Simulation summary

At the PBE+U level, YRe2FeO8 (space group P2/c) shows a cell volume per atom of 12.3 Å3/atom.
At the r²SCAN level, cassiterite (SnO₂) (remark: doubtful: it includes the strain energy of another functional's geometry) shows a ΔE (vs. P6222 phase) of -492.2 meV atom⁻¹.